[PBE+D3(BJ)] HfZrS3Te (P3m1): lattice constant a = 3.658 Å, lattice constant c = 12.06 Å
[PBEsol] NaCl-type YSb, titanium substitutional on yttrium, on 1 of 16 sublattice sites: lattice constant a = 6.083 Å, mean distance from the doped site to its 6 nearest neighbours = 2.905 Å, change in volume per atom = -1.788 %